{"formula": "Al2SrO4", "sg": "Fd-3m", "xc": "LDA", "average electron effective mass [m_e]": 0.34}